DFT results

We ran ωB97M-V//ωB97X-D3(BJ) on the gas-phase dissociative electron attachment e⁻ + AlHMe2 → AlHMe⁻ + CH3 (remark: not checked against measurements) and found that its 0 K thermochemical threshold energy is 2.65 eV. We ran r2SCAN-D4//ωB97X-D3(BJ) on the gas-phase ion-pair formation e⁻ + Hf(EtCp)(NMe2) → Hf(EtCp)⁺ + NMe2⁻ + e⁻ (remark: not checked against measurements; a ground state's spin is unsure) and found that its 0 K thermochemical threshold energy is 9.09 eV.